Computed values

At the PBEsol level, Hf₂RuRh (Fm3̄m, #225) shows an electronic density of states near the Fermi level (within about 0.2 eV) of 0.805 states/eV per atom and a mean Fermi speed of 4.017 10⁵ m/s. At the r²SCAN level, W₃Cr (Pm3̄n, #223) (remark: doubtful) shows an electronic density of states near the Fermi level (within about 0.2 eV) of 0.371 states/eV per atom. At the r2SCAN+SOC level, Mo₂Pt₃Ag₃ (Amm2, #38) shows an electronic density of states near the Fermi level (within about 0.2 eV) of 0.941 states/eV per atom. At the HSE06 level, cubic Laves phase SrPd₂ shows an electronic density of states near the Fermi level (within about 0.2 eV) of 0.303 states/eV per atom. According to HSE06, Ca2Pd3Si (R-3m) (-1% biaxial strain in the (11-20) plane) has an electronic density of states near the Fermi level (within about 0.2 eV) of 0.190 states/eV per atom, a strain energy per atom of 2.267 meV per atom and an average of the two in-plane principal stresses (tension taken as positive) of -1.963 GPa. At the r²SCAN level, ZrAlN₂ (I4₁/amd, #141) shows an electronic density of states near the Fermi level (within about 0.2 eV) of 0.225 states/eV per atom. According to SOGGA, niggliite (PtSn) has an electronic density of states near the Fermi level (within about 0.2 eV) of 0.355 states/eV per atom and a mean Fermi speed of 10.49 10⁵ m/s. At the MS2 level, PdAuO₂ (P6₃/mmc, #194) shows an electronic density of states near the Fermi level (within about 0.2 eV) of 0.632 states/eV per atom. At the PBEsol level, ScPtGa (P6₃/mmc, #194) (same cell size and shape as TiPtGa) shows an electronic density of states near the Fermi level (within about 0.2 eV) of 0.532 states/eV per atom. According to rMS-RPBEl, Zn₃Al (P6₃/mmc, #194) has an electronic density of states near the Fermi level (within about 0.2 eV) of 0.288 states/eV per atom. At the r²SCAN level, Al₄Sb₃Se (Pmm2, #25) shows an electronic density of states near the Fermi level (within about 0.2 eV) of 0.232 states/eV per atom. At the PBEsol+SOC level, Pd₂Ni₃In₃ (P6̄2m, #189) shows an electronic density of states near the Fermi level (within about 0.2 eV) of 0.509 states/eV per atom. According to LAK, Ti₂Se₃ (R3̄c, #167) (-0.5% equibiaxial strain in (0001)) has an electronic density of states near the Fermi level (within about 0.2 eV) of 0.578 states/eV per atom. At the r²SCAN level, LaPt₃Ga₄ (P4/mmm, #123) shows an electronic density of states near the Fermi level (within about 0.2 eV) of 0.441 states/eV per atom. At the LDA level, ordered Ca₂Sb₀.₅As₀.₅ (P4/mmm, #123) shows an electronic density of states near the Fermi level (within about 0.2 eV) of 0.479 states/eV per atom. At the r²SCAN level, RuPtGaGe (F4̄3m, #216) shows an electronic density of states near the Fermi level (within about 0.2 eV) of 0.979 states/eV per atom, a mean Fermi speed of 3.088 10⁵ m/s, a direction-averaged Drude plasma frequency of 5.694 eV and a bulk resistivity × MFP, directional mean of 8.393 10⁻¹⁶ Ω m². At the rSCAN level, Mg₂Sc₂Ag₃ (R3̄m, #166) (same cell size and shape as Mg₂Sc₂Pt₃) shows an electronic density of states near the Fermi level (within about 0.2 eV) of 0.495 states/eV per atom. According to rev-vdW-DF2, Sn2TiTe6 (C2/m) has an electronic density of states near the Fermi level (within about 0.2 eV) of 0.637 states/eV per atom. At the r2SCAN+SOC level, Mg5Cu3 (Cmmm) (on the lattice of Mg5Au3) shows an electronic density of states near the Fermi level (within about 0.2 eV) of 0.295 states/eV per atom. According to PBEsol, tantalum diboride (Pmmn, #59) (same cell size and shape as WB₂) has an electronic density of states near the Fermi level (within about 0.2 eV) of 0.498 states/eV per atom. According to vdW-DF2, LaPt2Sn (R-3m) (on the lattice of LaPt2Ga) has an electronic density of states near the Fermi level (within about 0.2 eV) of 0.661 states/eV per atom and a mean Fermi speed of 5.601 10⁵ m/s. At the optB88-vdW level, Sn2Si2Ge (R3m) shows an electronic density of states near the Fermi level (within about 0.2 eV) of 0.034 states/eV per atom. According to HSE06, L12 MnPd₃ has an electronic density of states near the Fermi level (within about 0.2 eV) of 0.546 states/eV per atom, a DOS spin polarization near EF of -60.41 % and a highest spin magnetic moment among all atomic sites of 4.469 Bohr magnetons. In experiments on MnPd3 (phase not stated), the ordered moment is 4 μB (for Mn, neutron diffraction). At the HSE06 level, Y₃Ru₂Ni (P4/mmm, #123) shows an electronic density of states near the Fermi level (within about 0.2 eV) of 0.275 states/eV per atom.